When the 11 O atoms (those within 4 Å of the defect) at interstitial H (charge -1; as H on metal; nearest metals Zn at 1.7 Å, Ga at 1.8 Å, Ga at 2.7 Å, Zn at 2.8 Å and Zn at 3.0 Å) in amorphous Ga-Zn oxide (Ga:Zn = 1:2) is calculated with r2SCAN meta-GGA (remark: not checked against measurements; a learned potential made the glass; usually not the lowest form at this charge; includes a lasting rearrangement of the glass; without the cell's charged background, about 0.2 eV higher per unit of positive charge), the mean initial-state O 1s binding-energy shift (relative to the same atoms without the defect) is -0.10 eV.

When the reaction Pb* + 2 F* + 2 Al(CH3)3(g) → Pb vacancy + Pb(CH3)2(g) + 2 AlF(CH3)2(g) at a top Pb atom (originally bonded to 7 F) on β-phase PbF2(111) (cell area 1.35 nm²) is calculated with HSE06-D3(BJ)//r2SCAN+rVV10 (remark: r2SCAN+rVV10 missed its lab check on which materials etch; may include a rearrangement of the surface; the vacancy's form may be peculiar to r2SCAN+rVV10), the overall reaction energy per atom removed is 1.92 eV.

When the reaction Hf(OCH3)2* + 2 F* → Hf vacancy + HfF2(OCH3)2(g) at a top Hf atom (originally bonded to 6 F; already out on the surface, 6.3 Å from its lattice site) on surface-fluorinated monoclinic HfO2(-111) (F coverage: 18.3 atoms/nm²) (for a reconstructed variant of the surface, lateral cell area 1.31 nm²) is calculated with rev-vdW-DF2//r2SCAN+rVV10 (remark: not checked against measurements; includes a rearrangement of the surface; the surface has many rebuilt forms, and lower ones may exist; the surface is metastable, as it has a lower form), the desorption energy of the etch product is 2.32 eV.

When the reaction Rh(cod)(Cp)* → Rh(cyclo[CCHCHCHCH])(cod)* + H* on Rh(211) precovered with 7.3 CO per nm² (1.78 nm² cell, cod: 1,5-cyclooctadiene) is calculated with harmonic transition-state theory on optB88-vdW//rev-vdW-DF2 (remark: the same calculation in rev-vdW-DF2 missed its lab check on clean surfaces' barriers; may be too fast, as any rise to the separated fragments isn't counted), the log10 of the reaction probability per collision from the gas (300 °C, if the layer doesn't block it) is 0.0.

We ran rev-vdW-DF2 on the reaction Al(CH3)2Cl* → Al(CH3)2* + Cl* on Al-terminated γ-TiAl(110) precovered with 7.3 Br per nm² (1.37 nm² cell) (remark: this method missed its lab check on clean surfaces' barriers; the layer has a lower arrangement that the search missed; the surface itself rearranges; may include a further rebuilding of the surface; it binds differently on the clean surface) and found that its energy of the transition state less that on the clean surface, both relative to the gas is 0.45 eV.

We ran r2SCAN meta-GGA on a defect pair of H in an interstitial position and N on the P site in gallium(III) phosphide (in the q = -1 charge state) (remark: such values missed their lab check, which had only other elements; one k-point can split like atoms by about 0.3 eV) and found that its initial-state Ga 2p binding-energy shift from the perfect crystal (mean over 2 atoms 1.5 Å from the defect's centre) is -0.19 eV, its initial-state Ga 2p binding-energy shift from the perfect crystal (mean over 2 atoms 2.9 Å from the defect's centre) is -0.07 eV, its initial-state P 2p binding-energy shift from the perfect crystal (mean over 4 atoms 3.2 Å from the defect's centre) is -0.43 eV, its initial-state Ga 2p binding-energy shift from the perfect crystal (mean over 2 atoms 3.6 Å from the defect's centre) is -0.38 eV, its initial-state P 2p binding-energy shift from the perfect crystal (mean over 2 atoms 3.8 Å from the defect's centre) is -0.42 eV and its initial-state P 2p binding-energy shift from the perfect crystal (one atom 4.3 Å from the defect's centre) is -0.27 eV.

When the recoil ejection of SiHCl2 from the surface of Si(111), with one H on each top Si atom, then modified (added HCl: 5.2 per nm²) (kick along the outward normal to the group SiHCl2 as a whole, which has 1 Si-Si bond to the surface and whose Si lies 2.82 Å below the highest atom, 1.15 nm² cell at 0 K, one trajectory after a recoil of 4.954 eV) is calculated with r2SCAN molecular dynamics, the gain in potential energy (at 346.19 fs) is 3.86 eV and the gain in potential energy (at 477.92 fs) is 3.80 eV.

When one O atom on a suspended h-BN monolayer with a six-atom vacancy formed by removing one ring is calculated with r2SCAN+rVV10 (remark: r2SCAN+rVV10 missed the one such barrier measured; the atom falls into the opening, which then holds it; leaving the opening costs more), the barrier to pass through the sheet from where it lands is 0.00 eV.

When an O atom (bonded to 2 Ga and 1 Zn at 1.85 to 1.88 Å) (the lower in coupling of 2 such) in amorphous Ga-Zn oxide (Ga:Zn = 2:1) (defect-free, quenched sample 8) is calculated with r2SCAN with semicore states (remark: such values missed their lab check; a learned potential made the glass), the quadrupole coupling C_Q of ¹⁷O is 4.56 MHz.

When a C atom (bonded to O and 3 C; C-O 1.44 Å, C-C 1.53 Å; one of 3 alike) of intact adsorbed Hf(OtBu)4 on bare Mo(110) surface (surface concentration Γ = 0.65 nm⁻²) is calculated with r2SCAN on r2SCAN+rVV10 geometries, the Bader charge of C (ground state) is 0.56 e, the Bader charge of C (with the core hole, counting its charge) is -0.52 e, the adsorbate's gain of Bader electrons with the core hole (which overstates the charge transfer) is 0.57 and the range of the initial-state C 1s shifts over the like atoms (highest less lowest) is 0.16 eV.

We ran r2SCAN+rVV10 on rescaled r2SCAN geometries on chlorine trapped by the carbon vacancy in tantalum hemicarbide in No. 164 (Cl coordinated by 6 Ta, vacancy formation energy included, Cl from HCl releasing H2, removed C referenced to elemental C) (remark: not checked against measurements) and found that its solution energy (without zero-point energy) is 5.43 eV and its solution energy (with zero-point energy from r2SCAN) is 5.46 eV.

We ran PBEsol ΔSCF on r2SCAN+rVV10 geometries on a C atom (bonded to H and 2 C; one of 5 alike) of intact adsorbed aniline on a-Si3N4 carrying 4.3 F and 4.3 NH per square nanometre (surface concentration Γ = 0.86 nm⁻²) (remark: not checked against measurements; one small patch, and a learned potential made the glass; the surface is metastable, as it has a lower form) and found that its core-level C 1s binding-energy shift (relative to C bonded to H and 2 C in gaseous aniline, a mean over 5 such atoms) is -0.01 eV.

We ran rev-vdW-DF2 on an ordered monolayer of the phosphonic acid C18H39O3P (R-PO(OH)2 → RPO3H* + ½ H2, R = octadecyl) on clean iridium (111) surface (molecular coverage 5.24 nm⁻², 1 per periodic cell) (remark: not checked against measurements; a thicker slab probably binds a little more strongly) and found that its reaction energy per molecule (from the uncoated surface and the gas, negative if favourable) is -2.60 eV and its reaction energy per area (from the uncoated surface and the gas, negative if favourable) is -13.6 eV/nm².

We ran r2SCAN meta-GGA on a Ga atom (neighbours O at 1.84, 1.84 and 1.89 Å; nearest metal Zn at 2.83 Å; 1.85 Å from the defect) with the most spin in its sphere at an O vacancy holding one H (charge 0; as H on metal; the missing O was bonded to 2 In, 1 Ga and 1 Zn; nearest metals Zn at 1.7 Å, Ga at 1.9 Å, In at 2.3 Å, In at 2.6 Å and In at 3.9 Å) in amorphous InGaZnO4 of low density (5.24 g/cm³) (remark: a learned potential made the glass; this form is never the stable one in HSE06) and found that its net s spin on the atom (in its PAW sphere) is 0.082 electrons, its net p spin on the atom (in its PAW sphere) is 0.091 electrons and its net d spin on the atom (in its PAW sphere) is 0.008 electrons.

When Al(CH3)Cl2 adsorbate on Al/Cu-terminated θ-phase CuAl2(101) is calculated with RPBE//rev-vdW-DF2 (remark: the same calculation in rev-vdW-DF2 missed its lab check on binding energies), the harmonic free energy of adsorption at 10 Pa (200 °C) is 0.72 eV, the harmonic free energy of adsorption at 10 Pa (300 °C) is 0.98 eV and the harmonic free energy of adsorption at 10 Pa (400 °C) is 1.23 eV.

We ran rev-vdW-DF2 on the band of the rock of CH3 bonded to Ru (2 modes per cell) at the reacting site after the step Pt(MeCp)Me3 → Pt(MeCp)Me2* + Me* on Ru(0001)-(2×2)-O (hcp hollow, 1/4 ML) (simulation cell of 1.0 nm²) (remark: not checked against measurements; the product may have lower forms) and found that its infrared intensity (per cell, field normal to the surface) is 0.0 km/mol.